crystal & space group & method & electronic DOS in a window of about ±0.2 eV centered on the Fermi energy [states/eV per atom] \\
\hline
rhombohedral SnCdPbTe$_{4}$ & R3m & PBE & 0.574 \\